tetragonal V2MoRu3 (space group P4/mmm)
functional: r2SCAN
R(450 nm): 63 %
R(550 nm): 63 %
R(633 nm): 64 %
R(650 nm): 64 %

monoclinic C10H12CoN6O6 (space group C2/c)
functional: r²SCAN+rVV10
CBM effective mass: 14.00 m_0

rhombohedral K3Er3ZrSe8 (space group R-3m)
functional: r²SCAN+rVV10 shifted to the HSE06 gap
long-wavelength refractive index: 2.37
high-frequency dielectric constant: 5.63
index of refraction at 589 nm: 2.62
zero-frequency electronic birefringence Δn(0): 0.202
optical birefringence at 589 nm: 0.349
direct absorption onset at α = 1 μm⁻¹: 2.32 eV

triclinic Y6AgSi2S14 (space group P1)
functional: r2SCAN
calculated E_gap: 0.24 eV

hexagonal Y6NiSb2 (space group P-62m)
functional: r²SCAN+rVV10
magnitude of CQ(Sb): 53.4 MHz
frequency of the uppermost Sb NQR line: 16.0 MHz

monoclinic YAu4Ga (space group P2/m)
functional: r2SCAN
mean Bader basin volume V_Bader of Y: 14.2 Å³
mean Bader basin volume V_Bader of Au: 22.4 Å³
mean Bader basin volume V_Bader of Ga: 13.4 Å³

cubic TiRhPtCu (space group F-43m)
functional: r2SCAN
DOS(EF): 0.28 per eV per atom

orthorhombic TiPd2 (space group Immm)
functional: r2SCAN
mean Bader basin volume V_Bader of Ti: 9.6 Å³
mean Bader basin volume V_Bader of Pd: 18.0 Å³

monoclinic C2H8N4O3 (space group P2_1/c)
functional: r²SCAN+rVV10
splitting of the top two valence bands: 0.00 eV

monoclinic Sc2CuSi2 (space group C2/m)
functional: r2SCAN
⟨q_Bader⟩(Sc): 1.50 e
⟨q_Bader⟩(Cu): -0.62 e
⟨q_Bader⟩(Si): -1.19 e

monoclinic SbAsO4 (space group C2/c)
functional: r²SCAN shifted to the HSE06 gap
long-wavelength refractive index: 2.06
high-frequency dielectric constant: 4.26
index of refraction at 589 nm: 2.12
zero-frequency electronic birefringence Δn(0): 0.181
optical birefringence at 589 nm: 0.201
Abbe coefficient: 28

gamma-lead tetragermanate
functional: r2SCAN
⟨q_Bader⟩(Pb): 1.55 e
⟨q_Bader⟩(Ge): 2.53 e
⟨q_Bader⟩(O): -1.30 e

triclinic Sr4Co3C5 (space group P-1)
functional: r2SCAN
elastic constant C24: 2.0 GPa
elastic constant C25: -0.6 GPa
elastic constant C26: 3.3 GPa
elastic constant C34: 15.4 GPa
elastic constant C35: 0.6 GPa
elastic constant C36: -2.2 GPa

SrYCu2 (space group P4/mmm)
functional: r2SCAN
avg. Im ε_inter for λ from 800 to 2500 nm: 23

orthorhombic CuHgSCl (space group Pbam)
functional: r²SCAN with spin–orbit coupling
r2SCAN Eg w/ SOC: 0.79 eV
lab value: CuHgSCl (orthorhombic): band gap = 1.52 eV (298 K)

hexagonal YMnGe3 (space group P6_3/mmc)
functional: r2SCAN
imaginary part of the dielectric constant due to interband transitions at 3 eV: 20
imaginary part of the dielectric constant due to interband transitions at 5 eV: 9.5

monoclinic Mn5TiO12 (space group C2/m)
functional: r²SCAN+U+rVV10
mean Bader basin volume V_Bader of Mn: 6.8 Å³
mean Bader basin volume V_Bader of Ti: 6.8 Å³
mean Bader basin volume V_Bader of O: 12.5 Å³

tetragonal TaNbZn2 (space group P4/mmm)
functional: r2SCAN
formation energy: -0.08 eV per atom

monoclinic Y3Cu3Zn (space group C2/m)
functional: r2SCAN
mean Bader basin volume V_Bader of Y: 17.7 Å³
mean Bader basin volume V_Bader of Cu: 23.7 Å³
mean Bader basin volume V_Bader of Zn: 19.2 Å³

tetragonal SrLa2MgIr (space group P4/mmm)
functional: r2SCAN
R(450 nm): 47 %
R(550 nm): 56 %
R(633 nm): 52 %
R(650 nm): 52 %

Mg3BiSb (space group P21/m)
functional: r²SCAN+rVV10
6s-projected electron count per Bi site in the occupied bands: 1.9
Bi 6s-band center vs. VBM (occupied states): -10.65 eV
6p-projected electron count per Bi site in the occupied bands: 4.6
Bi 6p-band center vs. VBM (occupied states): -1.99 eV
5s-projected electron count per Sb site in the occupied bands: 1.8
Sb 5s-band center vs. VBM (occupied states): -9.88 eV

SrZnOS (space group Cmcm)
functional: r2SCAN
shortest Zn–O bond length: 1.97 Å
shortest Zn–S bond length: 2.28 Å
shortest Sr–O bond length: 2.73 Å

V2Ru3In (space group P4/mmm), 99Ru Mössbauer spectrum
functional: r2SCAN
average Mössbauer isomer shift (IS) referenced to ruthenium metal: -0.13 mm/s

orthorhombic ScIrAl (space group Pnma)
functional: r2SCAN
3d-projected electron count per Sc site in the occupied bands: 1.8
barycentre of the filled part of the Sc 3d band referenced to the Fermi energy: -2.41 eV
5d-projected electron count per Ir site in the occupied bands: 8.2
barycentre of the filled part of the Ir 5d band referenced to the Fermi energy: -2.92 eV
3p-projected electron count per Al site in the occupied bands: 2.3
barycentre of the filled part of the Al 3p band referenced to the Fermi energy: -3.48 eV